DFT results

Q: What does r²SCAN + Landauer transport give for the (20-21)[1-210] symmetric tilt grain boundary in hcp Ru (remark: this method missed its lab check; may not be converged)?
A: The specific resistance is 0.468 fΩ m², the mean electron reflection probability is 41.3 % and the Landauer conductance per area is 0.8819 ×10¹⁵ S/m².

Q: What does r²SCAN+rVV10 give for acetic acid adsorbed on a free monolayer of h-BN (adsorbed without dissociation, 0.74/nm²)?
A: The net Bader charge on the adsorbate is -0.01 e and the vacuum level shift on adsorption is -0.07 eV.

Task: estimate the r2SCAN meta-GGA result for an O atom (neighbours Ga at 1.81 Å (which has 4 O), Ga at 1.82 Å (3 O); 3.04 Å from the defect) at an O vacancy holding one H (charge 0; as H on metal; the missing O was bonded to 1 Ga and 3 Zn; nearest metals Zn at 1.4 Å, Ga at 1.8 Å, Ga at 3.2 Å, Zn at 3.4 Å and Ga at 3.6 Å) in a-In–Ga–Zn–O with cation ratio In:Ga:Zn = 1:3:2 (remark: not checked against measurements; a learned potential made the glass; this form is never the stable one in HSE06).
Answer: isotropic ¹⁷O hyperfine coupling -13.0 MHz, principal ¹⁷O hyperfine value (smallest in size) -2.6 MHz, principal ¹⁷O hyperfine value (middle in size) -2.9 MHz and principal ¹⁷O hyperfine value (largest in size) -33.5 MHz

Q: What does rev-vdW-DF2//r²SCAN+rVV10 give for the reaction Ir(HCOO)2* → Ir(HCOO)2(g) at the added Ir atom (originally bonded to 3 Ir) on Ir(111) with an adatom (1.59 nm² slab cell) (remark: not checked against measurements)?
A: The desorption energy of the etch product is 4.47 eV.

Task: estimate the scalar-relativistic Hartree-Fock result for the Lu + Os system (two neutral atoms in free space) (lowest potential curve found, separated-atom asymptote set to zero) (remark: not checked against measurements).
Answer: interaction energy (1 Å apart) 263.7 eV

Q: What does ωB97M-V//ωB97X-D3(BJ) give for dissociative electron attachment to gas-phase InF₂I yielding InFI⁻ + F (remark: not checked against measurements)?
A: The thermochemical threshold energy at 0 K is 1.18 eV.

Task: estimate the RPBE on rescaled rev-vdW-DF2 geometries result for P-doped Cu(100) (one substitutional dopant, site 1.8 Å below the surface) (remark: the same calculation in rev-vdW-DF2 missed its lab check on pure metals).
Answer: substitution energy (P taken from gaseous PH3 minus 3/2 H2, Cu returned to solid Cu) 0.44 eV and segregation energy (from the like site 5.4 Å deep, negative if this site is favored) 0.16 eV

Q: What does rev-vdW-DF2 give for the band of the bend of OH bonded to two Al (2 modes per cell) at the reacting site after the step O-H* + SiH2Cl2 → O-SiH2Cl* + HCl on hydroxylated α-Al₂O₃(0001) surface with 15.3 bridging OH groups per nm² (1.4 nm² per periodic cell) (remark: not checked against measurements; the product may have lower forms; less sure, as it couples to atoms that were held)?
A: The infrared intensity (per cell, field normal to the surface) is 20 km/mol.

Task: estimate the BEEF-vdW on rev-vdW-DF2 geometries result for an ordered monolayer of the thiol C12H23F3S (R-SH → RS* + ½ H2, R = 12,12,12-trifluorododecyl) on unmodified cobalt (0001) (molecular coverage 3.17 nm⁻², 1 per periodic cell) (remark: this kind of calculation missed its lab check; such changes were mostly too negative).
Answer: change in work function on coating -0.79 eV

Q: What does r²SCAN+rVV10 give for In-doped monoclinic ZrO₂ (P21/c) with In on 6.25% of cation sites and charge-compensating vacancies on 1.56% of O sites (relaxed lattice parameters and positions (zero stress), one Zr₃₀In₂O₆₃ SQS, no configurational averaging)?
A: The mean Born effective charge of In is 3.56 e, the mean Born effective charge of Zr is 5.27 e and the mean Born effective charge of O is -2.62 e.

Task: estimate the PBE0-D3(BJ) on r²SCAN+rVV10 geometries result for the reaction Si-O + H2 → Si-H + H-O of one molecule with one Si-O bond in phosphosilicate glass (P/Si molar ratio 0.125, simulated as Si₃₂P₄O₇₄) (single reaction site picked for a low TS: breaking bond 1.63 Å, first shell of attacked Si 4 O, first shell of leaving O 2 Si, angle at leaving atom 132°) (remark: the glass is a bond-switching model).
Answer: computed gap of the cell at Γ (before the molecule comes) 7.85 eV, computed gap of the cell at Γ (with the molecule beside it, before it reacts) 7.91 eV, computed gap of the cell at Γ (at the transition state) 7.95 eV and computed gap of the cell at Γ (in the product) 7.92 eV

Q: What does r²SCAN+rVV10 give for layered hexagonal (held flat) AlN with Sc on 50% of the cation sites, with the dopants filling whole columns along c (stress-free, Al24Sc24N48 cell) (remark: not checked against measurements)?
A: The energy relative to the wurtzite phase is 40.8 meV per formula unit.

Task: estimate the r²SCAN+rVV10 result for one He atom in hydrogenated amorphous silicon carbonitride (SiCN:H) with 39% H (modelled as Si36N22C28H54) (at one cell's bottleneck, centred 1.96 Å from the nearest atom of the undisturbed glass, closest contact He to H 2.09 Å) (remark: the glass is a bond-switching model).
Answer: length of the hop over the barrier 5.0 Å, largest net move of an atom of the glass in the hop over the barrier 0.1 Å, barrier of that single hop from its shallower side (at coarser settings) 0.10 eV and barrier of that single hop from its deeper side (at coarser settings) 0.11 eV

Q: What does rev-vdW-DF2 give for the band of the torsion of OH bonded to Si (one mode per cell) at the reacting site before the step O-HfCl3* + NH3 → O-HfCl2(NH2)* + HCl (earlier: HfCl4 binds at O-H and loses Cl as HCl) on α-cristobalite SiO₂(101) with a single-silanol density of 4.9 nm⁻² (1.6 nm² per periodic cell) (remark: such values missed their lab check in r2SCAN+rVV10)?
A: The harmonic wavenumber is 501 cm-1.

Q: What does ωB97M-V//ωB97X-D3(BJ) give for the gas-phase dissociative electron attachment e⁻ + VMe4 → VMe3⁻ + CH3 (remark: not checked against measurements)?
A: The thermochemical threshold energy at 0 K is 1.05 eV.

Q: What does rev-vdW-DF2 give for the elementary step CH₃C(CH)N* + O* → CH₂C(CH)N* + OH* on Mo(111) (remark: this method missed its lab check)?
A: The activation barrier from the separately adsorbed reactants is 1.16 eV.

Q: What does RPBE//r²SCAN+rVV10 give for the etch step F2(g) → F (on a further Si and a further Si) + F (on a further Si), with the surface's Si-Si parted (the first reaction of F2 near the Ge-Si back bond of (*Si)GeF3; once the site has reacted with 2 F2; Ge in place of the reacting Si atom) on Si(100)-(2×1):F with one F on each dimer atom (1.18 nm² slab cell) (remark: not checked against measurements)?
A: The adsorption energy before reaction (negative if bound) is 0.14 eV and the reaction energy (from the separated reactants to the product) is -4.67 eV.

Task: estimate the rev-vdW-DF2 result for the dissociation of adsorbed AlH₃F into adsorbed AlH₃ and F on W(110) (remark: this method puts whole depositions too far uphill).
Answer: reaction energy (each species adsorbed separately) 0.96 eV

Task: estimate the HSE06 ΔSCF on r²SCAN+rVV10 geometries result for a Hf atom (bonded to 4 O, and to 2 O of the surface) of intact adsorbed Hf(OMe)4 on monoclinic HfO₂(1̄11) hydroxylated to 2.3 bridged and 2.3 terminal OH groups/nm² (adsorbed at an areal density of 0.76/nm²) (remark: its lab check passed, but had no case like this; a bond of the surface opens; less sure for a transition metal in a compound).
Answer: core-level Hf 4f7/2 binding-energy shift (relative to the substrate's own line) 0.14 eV

Task: estimate the rev-vdW-DF2 with spin-orbit coupling result for a 5-layer stack of WS2 in AbA CaC AbA BaB AcA stacking (sites lettered from the bottom, anions in capitals) (remark: not checked against measurements).
Answer: mean electrostatic potential at layer 2's atoms minus layer 1's (from the bottom) 68.0 mV, mean electrostatic potential at layer 3's atoms minus layer 2's (from the bottom) -60.3 mV, mean electrostatic potential at layer 4's atoms minus layer 3's (from the bottom) -0.8 mV and mean electrostatic potential at layer 5's atoms minus layer 4's (from the bottom) -67.7 mV

Task: estimate the CCSD(T)//ωB97X-D3(BJ) result for the gas-phase ion-pair formation e⁻ + AlH(nPr) → Al(nPr)⁺ + H⁻ + e⁻ (remark: not checked against measurements).
Answer: thermochemical threshold energy at 0 K 8.70 eV

Q: What does harmonic transition-state theory on r²SCAN+rVV10//rev-vdW-DF2 give for surface decomposition of MoOI₄* to MoOI₃* + I* on the Si termination of tetragonal-phase MoSi₂(112) (remark: the same calculation in rev-vdW-DF2 missed its lab check on barriers; the surface itself rearranges)?
A: The log10 of the forward rate constant in s⁻¹ (200 °C) is 10.5, the log10 of the forward rate constant in s⁻¹ (300 °C) is 10.8 and the log10 of the forward rate constant in s⁻¹ (400 °C) is 11.0.

Q: What does r2SCAN meta-GGA give for an O atom (bonded to 1 In, 1 Ga and 2 Zn; 3.18 Å from the defect) at an O vacancy (charge +2; the missing O was bonded to 1 Ga and 2 Zn; nearest metals Zn at 2.0 Å, Zn at 2.0 Å, Ga at 2.6 Å, Ga at 2.9 Å and In at 3.7 Å) in a-InGaZnO₄ (remark: such values missed their lab check; a learned potential made the glass; includes a lasting rearrangement of the glass)?
A: The quadrupole coupling C_Q of ¹⁷O is -3.22 MHz and the field-gradient asymmetry η is 0.61.

Task: estimate the DD-r²SCAN result for sulfur incorporated on the silicon sublattice (S_Si) in zinc-blende Si₀.₅Ge₀.₅ (ordered alloy, total magnetic moment 1 μB for q = +1 and 0 μB for q = 0) (remark: such values missed their lab check).
Answer: emission width at 0 K (electron capture at charge +1) 0.06 eV and emission width at 0 K (hole capture at charge 0) 0.06 eV

Q: What does r²SCAN+rVV10 give for the reaction O-H* + TiCl4 → O-TiCl3* + HCl (first ligand exchange) on hydroxylated monoclinic ZrO₂(1̄11) with 4.5 bridging OH/nm² (in-plane supercell area 1.33 nm²)?
A: The length of the new Ti-O bond in the product is 1.70 Å.

Task: estimate the PBE0-D3(BJ)//ωB97X-D3(BJ) result for the gas-phase dissociation AlCl2(NEtMe) → AlCl(NEtMe) + Cl (remark: not checked against measurements).
Answer: bond dissociation energy at 0 K 4.96 eV

Q: What does ωB97M-V//PBE0-D3(BJ) give for the gas-phase reaction RhH(CO)4 → RhH(CO)3 + CO (remark: not checked against measurements)?
A: The reaction enthalpy at 298 K is 63.9 kJ/mol.

Q: What does HSE06 on r²SCAN geometries give for an O atom (neighbours Ga at 1.88 Å (which has 5 O), Ga at 1.89 Å (4 O), Ga at 1.90 Å (4 O); 3.65 Å from the defect) at an O vacancy holding one H (charge +1; as H on metal; the missing O was bonded to 2 Ga and 1 Zn; nearest metals Ga at 1.9 Å, Ga at 2.0 Å, Ga at 3.2 Å, Ga at 3.3 Å and Zn at 3.5 Å) in amorphous GaZnO_x (Ga/Zn = 5/1) (remark: such values missed their lab check; a learned potential made the glass)?
A: The quadrupole coupling C_Q of ¹⁷O is 4.94 MHz and the field-gradient asymmetry η is 0.73.

Task: estimate the ωB97M-V/SMD//B3LYP-D4 result for the aqueous cleavage of the Si-Si bond of SiH(OH)-SiH2 in the ring SiH(OH)(SiH2)4 (a cluster model of amorphous silicon) by water (adduct-free direct route in pure H₂O, 3 explicit waters in addition to the reactants) (remark: this method missed its lab check).
Answer: Gibbs energy barrier at 25 °C (largest rise from the reactants or any minimum reached first) 85.5 kJ/mol and log10 of the Eyring rate per bond in s⁻¹ (25 °C, in pure water) -2.2

Task: estimate the r2SCAN meta-GGA result for In1 P1 (#216) (stretched along [111] with all other stress components relaxed to a constant 8 GPa hydrostatic pressure, stress and strain in excess of their hydrostatic values).
Answer: transverse strain (along [1-10], at 1% tensile strain) -0.3 %, transverse strain (along [1-10], at 2.5% tensile strain) -0.7 %, transverse strain (along [1-10], at 5% tensile strain) -1.4 %, transverse strain (along [1-10], at 7.5% tensile strain) -2.1 %, transverse strain (along [1-10], at 10% tensile strain) -2.7 % and transverse strain (along [1-10], at 12.5% tensile strain) -3.1 %

Q: What does DFT (PBEsol) give for the (332) surface of TiN (Fm-3m) (unreconstructed, vicinal to N-ended (111), second lowest-energy edge termination in PBEsol at midway chemical potentials, whose least coordinated atom is N with 2 neighbours, with 0.33 more N atoms per period than the crystal and its terraces would have) (remark: not checked against measurements; may include a rearrangement that the flat terrace's cell can't make)?
A: The surface energy (chemical potentials midway between the pure elements' limits) is 4.65 J/m2.

Task: estimate the r2SCAN meta-GGA result for Pt migration by the vacancy mechanism in ZrN (Fm-3m) (on N's site, paired with a vacancy of N).
Answer: Bader charge of Pt (in the lowest state) -1.80 e, magnetic moment of Pt (in the lowest state) 0.0 μB, relaxation volume (in the lowest state) 17.6 Å³ and shortest Pt-Zr distance (in the lowest state) 2.50 Å